Calculated properties

We ran LDA on trigonal ordered GaTe0.5Se0.5 (space group P3m1) and found that its V/N is 26.4 A^3/atom.
We ran LDA on a (10-10)-oriented surface of rhombohedral AgLiCl2 (space group R-3m) (5.4 Å film) (remark: doubtful: it includes the strain energy of another functional's geometry) and found that its surface energy per unit area is 0.30 J/m2.
We ran LDA on monoclinic Y3Sc2InN6 (space group Cm) and found that its effective mass of electrons is 0.31 m_e.
We ran r²SCAN+rVV10 on a neutral Si vacancy in SiO2 (space group I4/mcm) (24-atom cell, Si-rich) (remark: doubtful: it includes the strain energy of another functional's geometry) and found that its formation energy E_f is 13.88 eV.
We ran PBEsol on a (100)-oriented surface of orthorhombic Mg2Hg (space group Pnma) (9.2 Å film) and found that its density of states within about 0.2 eV of the Fermi energy is 0.354 states/eV per atom.
We ran optB88-vdW on orthorhombic Ta2VC3 (space group Immm) (remark: doubtful: it includes the strain energy of another functional's geometry) and found that its formation enthalpy is -0.60 eV per atom.
When a (10-10)-oriented surface of trigonal ordered W0.5Mo0.5Ge (space group P-3m1) (8.2 Å film) is calculated with PBEsol, the work function φ is 4.48 eV.
When GeSi2 (space group Imm2) is calculated with HSE06@PBE (remark: doubtful: the k-points may have missed a band edge, or a crossing of bands), the calculated largest energy gap near the Fermi level is 1.155 eV and the calculated ε(lowest unoccupied) − ε(highest occupied) is 1.155 eV.
When monoclinic ordered PtS0.5SeTe0.5 (space group Cm) is calculated with PBEsol, the V/N is 20.6 A^3/atom.
We ran rev-vdW-DF2 on neutral mercury on the cadmium site (HgCd) in rhombohedral ordered Cs2Hg0.5Cd0.5Te (space group R-3m) (under -2% of biaxial strain in the (0001) plane ({111} on the underlying cubic axes), 32-atom cell, from the pure elements) (remark: doubtful: it includes the strain energy of another functional's geometry) and found that its formation energy E_f is -0.52 eV.
When tetragonal ordered GdBi2O4I0.5Cl0.5 (space group I4/mmm) is calculated with PBEsol, the density ρ is 8.517 g/cm^3, the average nearest-neighbor distance is 2.412 angstrom, the lattice parameter a is 5.509 angstrom, the c is 18.51 angstrom, the average distance from I to its 20 nearest neighbors is 3.682 angstrom and the average distance from Cl to its 20 nearest neighbors is 3.680 angstrom.
We ran vdW-DF-C09 on a (11-20)-oriented surface of hexagonal CaMgSi (space group P-6m2) (6.9 Å film) and found that its density of states within about 0.2 eV of the Fermi energy is 0.681 states/eV per atom.
We ran LDA on a (101)-oriented surface of tetragonal Zr2Fe (space group I4/mcm) (4.2 Å film) and found that its density of states within about 0.2 eV of the Fermi energy is 1.248 states/eV per atom.
We ran r2SCAN on Cd2MgZnS3Te (space group Pm) and found that its lattice parameter a is 6.769 angstrom, its b-axis lattice constant is 4.188 angstrom and its c is 7.183 angstrom.
Measurements on AgCl (Fm-3m) find an electron affinity of 3 eV. We ran LDA on a (001)-oriented surface of rock-salt AgCl (16.8 Å film) and found that its E_vac − E_CBM is 5.26 eV.
When a (100)-oriented surface of monoclinic Pt5PdSi3 (space group C2) (12.3 Å film) is calculated with PET-OMat-S (machine-learned potential), the surface energy per unit area is 1.27 J/m2.
We ran PET-OMAD-S+D3(BJ) (machine-learned potential) on hexagonal Mg4AsCl5 (space group P-62m) and found that its arithmetic mean of the Voigt and Reuss shear moduli is 12.02 GPa, its Young's modulus E in the Hill approximation is 32.66 GPa, its C11 is 50.87 GPa, its C12 is 43.35 GPa, its C13 is 14.11 GPa and its C33 is 104.3 GPa.
When orthorhombic Si2GeO6 (space group C222) is calculated with B3LYP, the calculated bandgap is 6.60 eV.
We ran RPBE on monoclinic Si6GeC3Sn2 (space group Cm) (remark: doubtful) and found that its density of states within about 0.4 eV of the Fermi energy is 0.102 states/eV per atom.
We ran PBE+D3(BJ) on a substitutional bismuth impurity at the sulfur site (BiS) (next to 3 Cd and 1 Hg) in trigonal Cd2Hg4S3Te3 (space group P3m1) (1 in 9) (remark: doubtful: it includes the strain energy of another functional's geometry) and found that its energy of substitution is 2.08 eV.
When neutral interstitial copper (Cu_i) in 1T-TiSe2 (space group P-3m1) (27-atom cell, from the pure elements) is calculated with PET-MAD-S 1.6 (machine-learned potential) (remark: doubtful: it includes the strain energy of another functional's geometry), the formation energy E_f is 0.16 eV.
When the neutral phosphorus self-interstitial (P_i) in rhombohedral AlBNP (space group R3m) (28-atom cell) is calculated with B3LYP, the calculated largest energy gap near the Fermi level is 0.811 eV and the calculated ε(lowest unoccupied) − ε(highest occupied) is 0.000 eV.
We ran PBE on a film, in (110) orientation, of Ta (about 14 Å thick) and found that its work function φ is 4.74 eV.
When cubic ordered BaZr0.5Ti0.5O3 (space group Fm-3m) is calculated with r2SCAN (remark: doubtful: the cell and its end members may not have kept one structure), the mixing enthalpy with respect to Pm-3m BaZrO3 and Pm-3m BaTiO3 is -3.538 meV per atom.